When the (112̄0) surface of SrSn₂Te₃ in P3̄m1, trigonal (6.8-Å-thick slab) is calculated with HISS, the electron affinity is 3.7 eV. We ran HSE06+D3(BJ) on an isolated sheet of Zr₄Se₃Te₅ in Pm, monoclinic (1 monolayer) (remark: doubtful) and found that its electron affinity is 4.8 eV. When the (100) surface of CdHg2SeTe2 in Cmc21 (6.7 Å film) is calculated with DFT-r2SCAN, the electron affinity is 4.0 eV. We ran r²SCAN+D3(BJ) on the (010) surface of CuBiO₂ in C2/m, monoclinic (5.4-Å-thick slab) and found that its electron affinity is 3.3 eV. When the (110) surface of SrPSe3 in P21/c (9.2 Å film) is calculated with DFT-PBEsol, the electron affinity is 4.7 eV. When the (001) surface of Ba₅P₄ in Cmce, orthorhombic (16.7-Å-thick slab) is calculated with HSE12s, the electron affinity is 1.2 eV. We ran DFT-HSE06 on the (010) surface of Mg₆SSe₅ in C2/m, monoclinic (11.5-Å-thick slab) and found that its electron affinity is 3.4 eV. We ran BEEF-vdW on an isolated sheet of Zr₃TiS₈ and found that its electron affinity is 5.8 eV.